Calculated properties

Q: What does r²SCAN+rVV10 give for PmPo (space group #225)?
A: The mean Bader basin volume (Pm) is 22.7 Å³ and the mean Bader basin volume (Po) is 43.9 Å³.

Q: What does r²SCAN+rVV10 give for PaOBrCl (space group #160)?
A: The mean Bader basin volume (Pa) is 17.8 Å³, the mean Bader basin volume (O) is 11.0 Å³, the mean Bader basin volume (Br) is 32.6 Å³ and the mean Bader basin volume (Cl) is 28.8 Å³.